Crystal  System  Theory  Remark  Result
cod adsorbed on Si-terminated PtSi(011) (axes b < a < c)  cod: 1,5-cyclooctadiene  rev-vdW-DF2  this method missed its lab check  adsorption energy (negative if bound) -1.95 eV; formation energy (against CH4(g) and H2(g)) 6.23 eV
SiH₃(NiPr₂) on am-SiO₂ with a surface Si-CH₃ concentration of 4.1×10¹⁴ cm⁻²  undissociated, 0.69 molecules/nm²  rev-vdW-DF2//r2SCAN+rVV10  not checked against measurements; one small patch, and a learned potential made the glass  adsorption energy (negative if bound) -0.54 eV
Me3In adsorbed on clean Al(111)  undissociated, 0.91 molecules/nm²  r2SCAN+rVV10  this method missed its lab check; at best metastable, as a reacted form is lower in r2SCAN+rVV10  adsorption energy (negative if bound) -0.76 eV
Hf(NMe2)4 adsorbed on a free monolayer of WS2  undissociated, 0.72 molecules/nm²  r2SCAN+rVV10  not checked against measurements  adsorption energy (negative if bound) -0.72 eV
SiH3OH adsorbed on Si-terminated tetragonal WSi2(112)  -  rev-vdW-DF2  this method missed its lab check  adsorption energy (negative if bound) -0.60 eV; formation energy (against H2O(g), SiH4(g) and H2(g)) -1.24 eV
atomic H/Co(0001), clean surface  adsorbate loading of 1.19 per nm²  RPBE  the same calculation in r2SCAN+rVV10 missed its lab check  adsorption energy (negative if bound) -2.65 eV; adsorption energy (against half a free H2 molecule) -0.36 eV
SiBr₄ adsorbate on a hydroxylated α-Al₂O₃(0001) surface with a bridging OH coverage of 15.3 per nm²  undissociated, 0.73 molecules/nm²  RPBE-D3//r2SCAN+rVV10  not checked against measurements  adsorption energy (negative if bound) -0.58 eV
H₂/Ru(0001) adsorption system  -  rev-vdW-DF2  this method missed its lab check  adsorption energy (negative if bound) -0.52 eV
HNMe2 adsorbed on hydroxylated wurtzite ZnO(10-10), with 3.0 terminal OH, 3.0 bridging OH and 3.0 H2O per nm²  undissociated, 0.75 molecules/nm²  rev-vdW-DF2//r2SCAN+rVV10  not checked against measurements  adsorption energy (negative if bound) -0.70 eV
adsorbed cyclic CH(SiH₃)CHCHCHCH on the Si-terminated RhSi(011) surface (MnP structure type, lattice parameters b < a < c)  -  rev-vdW-DF2  this method missed its lab check; a pose with a barely broken bond is lower; some starts fell apart, so it may be short-lived  adsorption energy (negative if bound) -1.83 eV; formation energy (against SiH4(g), CH4(g) and H2(g)) 4.16 eV
atomically adsorbed hydrogen on bare β-Si₃N₄(0001)  adsorbate loading of 0.67 per nm²  ωB97M-V//r2SCAN+rVV10  not checked against measurements; the surface is metastable, as it has a lower form  adsorption energy (negative if bound) -3.23 eV; adsorption energy (against half a free H2 molecule) -0.87 eV
N₂/Rh(211) adsorption system  -  RPBE//rev-vdW-DF2  the same calculation in rev-vdW-DF2 missed its lab check  adsorption energy (negative if bound) -0.47 eV; formation energy (against NH3(g) and H2(g)) 1.14 eV
MoBr₃ adspecies on the Si termination of tetragonal MoSi₂(112)  -  optB88-vdW//rev-vdW-DF2  the same calculation in rev-vdW-DF2 missed its lab check  adsorption energy (negative if bound) -4.98 eV; formation energy (against Mo(s), HBr(g) and H2(g)) -4.41 eV
CHF₃ on the 2×1 reconstructed Si(100) surface terminated by one H per dimer atom  undissociated, 0.85 molecules/nm²  HSE06-D3//r2SCAN+rVV10  not checked against measurements  adsorption energy (negative if bound) -0.16 eV
O₃/Ni(111) adsorption system  -  r2SCAN+rVV10//rev-vdW-DF2  the same calculation in rev-vdW-DF2 missed its lab check; a stray imaginary mode, so a lower structure may lie near; some starts fell apart, so it may be short-lived  adsorption energy (negative if bound) -3.64 eV; formation energy (against H2O(g) and H2(g)) 5.62 eV
hydroxylated monoclinic ZrO₂(-111) (4.5 bridging OH per nm²) with adsorbed Co(CO)₃(NO)  undissociated, 0.75 molecules/nm²  r2SCAN+rVV10  not checked against measurements  adsorption energy (negative if bound) -0.64 eV
CH₂CHCHCH₂/Ir(111) adsorption system  -  optB88-vdW//rev-vdW-DF2  the same calculation in rev-vdW-DF2 missed its lab check  adsorption energy (negative if bound) -2.30 eV; formation energy (against CH4(g) and H2(g)) 2.40 eV
TiCp(NMe2)3 adsorbed on bare Cu(111)  undissociated, 0.67 molecules/nm²  rev-vdW-DF2  the same calculation in r2SCAN+rVV10 missed its lab check  adsorption energy (negative if bound) -0.90 eV
N₂ on hydroxylated hexagonal La₂O₃(0001) at 10.0 OH nm⁻²  undissociated, 0.83 molecules/nm²  ωB97M-V//r2SCAN+rVV10  not checked against measurements; one of several forms of this termination; the surface is metastable, as it has a lower form  adsorption energy (negative if bound) -0.20 eV
trifluoroacetylacetone (enol) adsorbed on bare anatase TiO2(101)  undissociated, 0.86 molecules/nm²  RPBE-D3//r2SCAN+rVV10  not checked against measurements  adsorption energy (negative if bound) -0.96 eV
SiH₃Cl on F-terminated monoclinic HfO₂(-111), 18.3 F per nm²  undissociated, 0.76 molecules/nm²  HSE06-D3//r2SCAN+rVV10  not checked against measurements; the surface is metastable, as it has a lower form  adsorption energy (negative if bound) -0.50 eV
atomic Cl/Mo(110), clean surface  adsorbate loading of 0.89 per nm²  r2SCAN+rVV10  this method missed its lab check  adsorption energy (negative if bound) -4.57 eV; adsorption energy (against half a free Cl2 molecule) -3.26 eV
SiI₃OC(CH₃)(CHC(CH₃)(O)) on the Si-terminated CoSi₂(111) surface  -  RPBE//rev-vdW-DF2  the same calculation in rev-vdW-DF2 missed its lab check; a lower, chelated state may have been missed  adsorption energy (negative if bound) 0.63 eV; formation energy (against CH4(g), H2O(g), SiH4(g), HI(g) and H2(g)) 5.07 eV
Ru(CO)₄ on the C₂H₅-modified RuAl(100) slab (aluminum termination, initial C₂H₅ surface density 3.7 per nm²)  simulation cell of 1.07 nm² in the surface plane  r2SCAN+rVV10//rev-vdW-DF2  the same calculation in rev-vdW-DF2 missed its lab check on clean surfaces; it may split as it lands  adsorption energy (negative if bound) -2.71 eV; change in adsorption energy from the clean surface (positive if weaker) 0.44 eV
atomic O adsorbed on TiN(111), with a full layer of NH in the places of the next N  adsorbate loading of 1.08 per nm²  RPA@PBEsol//r2SCAN+rVV10  not checked against measurements; an idealized termination; a bond of the surface opens  adsorption energy (negative if bound) -4.37 eV
C2H2 adsorbed on Si-terminated Mo5Si3(110)  -  optB88-vdW//rev-vdW-DF2  the same calculation in rev-vdW-DF2 missed its lab check  adsorption energy (negative if bound) -2.65 eV; formation energy (against CH4(g) and H2(g)) 1.78 eV
SiCl₄ adsorption on Ru/Si-terminated CsCl-type RuSi(110)  -  RPBE//rev-vdW-DF2  the same calculation in rev-vdW-DF2 missed its lab check  adsorption energy (negative if bound) 0.40 eV; formation energy (against HCl(g), SiH4(g) and H2(g)) -2.35 eV
Hf(NMe2)4 adsorbed on a free monolayer of h-BN  undissociated, 0.74 molecules/nm²  ωB97M-V//r2SCAN+rVV10  not checked against measurements  adsorption energy (negative if bound) -0.78 eV
bis(cyclopentadienyl)ruthenium adsorbed on a bare Ta(110) slab  undissociated, 0.81 molecules/nm²  r2SCAN+rVV10  this method missed its lab check; partly dissociated, with a bond stretched by over 18%  adsorption energy (negative if bound) -4.20 eV
CuCl adsorbed on Al-terminated θ-CuAl2(001) precovered with 4.1 CH3 per nm²  1.46 nm² cell  rev-vdW-DF2  this method missed its lab check on clean surfaces; the surface itself rearranges; an adsorbed state may be short-lived; it may split as it lands  adsorption energy (negative if bound) -3.26 eV; change in adsorption energy from the clean surface (positive if weaker) 0.07 eV
CH₄ adsorbed on bare bixbyite-structured In₂O₃(111)  undissociated, 0.56 molecules/nm²  rev-vdW-DF2//r2SCAN+rVV10  -  adsorption energy (negative if bound) -0.22 eV
cyclo[CH(SiCl₃)CHCHCHCH](ads) on TaSi₂(10-12), Si-terminated  -  RPBE//rev-vdW-DF2  the same calculation in rev-vdW-DF2 missed its lab check  adsorption energy (negative if bound) 0.07 eV; formation energy (against HCl(g), SiH4(g), CH4(g) and H2(g)) 4.58 eV